rutile SnO$_2$, cobalt-on-tin substitution, charge -1, spin 2, about D2h symmetry, nucleus: Co with 6 O at 2.01 to 2.04 Å, part of the defect and with the most spin by r2SCAN on HSE06 geometries (remark: transition-metal guests' couplings missed their lab check; the orbital term is left out, and may be large; in a test radical the isotropic part was over 25% off the all-electron value) => ⁵⁹Co Fermi contact coupling constant -145 MHz, ⁵⁹Co dipolar hyperfine term A$_{dip}$ (A$_∥$ = A$_{iso}$ + 2A_dip) 41.5 MHz